| compound | symmetry | system | method | magnetic moment of Rh in the lowest-energy state [Bohr magnetons] | ΔV_rel (ground state) [Å3] | closest Rh-Al contact in the lowest-energy structure [Å] | closest Rh-Ti contact in the lowest-energy structure [Å] |
|---|---|---|---|---|---|---|---|
| AlNTi2 | #194 | diffusion of interstitial Rh | r2SCAN meta-GGA | 0 | 12.2 | 2.25 | 2.57 |